Simulation summary

- Ba₂CrNbO₆ (space group Fm3̄m), -1.6% [111] uniaxial strain: PBEsol+SOC (remark: not the ground state) total magnetic moment per atom 0.3 μB per atom
- Fe₂Hf₂In (space group P4/mbm), keeping the Ti₂Fe₂In lattice: AM05 total magnetic moment per atom 0.4 μB per atom
- Ag₃Co₄ (space group R3̄m), +1.5% strain along the [112̄0] axis, no transverse cell relaxation: PBEsol total magnetic moment per atom 1.0 μB per atom
- Pt₂S₂Se₄V (space group P3̄m1), spin-polarized, FM: r²SCAN+D3(BJ) total magnetic moment per atom 0.1 μB per atom
- Co4Ga (space group I4/m): optB88-vdW+SOC total magnetic moment per atom 1.0 μB per atom
- BaCuCrAs2 (space group I-4m2), spins 120° spiral: AM05 total magnetic moment per atom 0.0 μB per atom
- Ga₂Gd₉Zn (space group Cmmm): r²SCAN total magnetic moment per atom 6.0 μB per atom
- W8Co (space group I4/mmm), on the lattice of V8Co: PBEsol total magnetic moment per atom 0.1 μB per atom
- C₂NiU (space group P4/nmm): PBEsol total magnetic moment per atom 0.1 μB per atom
- Ca₂FeN₂ (space group C2/m): LDA (remark: not the ground state) total magnetic moment per atom 0.4 μB per atom
- Hf₃Se₉TeV₂ (space group P3m1): HSE06 total magnetic moment per atom 0.2 μB per atom
- Co5Ni3Pt2 (space group Amm2), +6.75% shear strain between [010] and [001]: r²SCAN+rVV10 total magnetic moment per atom 1.3 μB per atom
- F₆SrV (space group R3̄m): PBEsol total magnetic moment per atom 0.1 μB per atom
- Fe₄NiPd₃ (space group I4/mmm), biaxially strained by +0.8% in the (001) plane: PBEsol total magnetic moment per atom 1.6 μB per atom
- Co₃GeRuSi₃ (space group R3), biaxially strained by -1% in the (0001) plane: AM05 (remark: doubtful: the smearing may have much effect on the result) total magnetic moment per atom 0.0 μB per atom
- B₂MnO₆Sr (space group R3̄), ↑↑↓ spin order: r²SCAN total magnetic moment per atom 0.1 μB per atom
- S₃SeSnV (space group Ima2), biaxially strained by +1% in the (001) plane: r²SCAN total magnetic moment per atom 0.2 μB per atom
- Ge₆Ir₄Mn (space group I4̄2m), keeping the MnCo₄Ge₆ lattice: HSE06 total magnetic moment per atom 0.4 μB per atom
- Cu₄Ti₃ (space group I4/mmm): LDA total magnetic moment per atom 0.0 μB per atom
- AgCa₄N₂Ti (space group Amm2): LDA total magnetic moment per atom 0.4 μB per atom
- MnRu (space group Imma), keeping the VRu lattice: optB86b-vdW total magnetic moment per atom 1.6 μB per atom
- IrMnRhV (space group Pmmm): r²SCAN (remark: doubtful) total magnetic moment per atom 0.5 μB per atom
- Li₂MoNaO₄ (space group I4̄): LAK total magnetic moment per atom 0.1 μB per atom
- CrSbTi (space group Pnma): LDA total magnetic moment per atom 0.0 μB per atom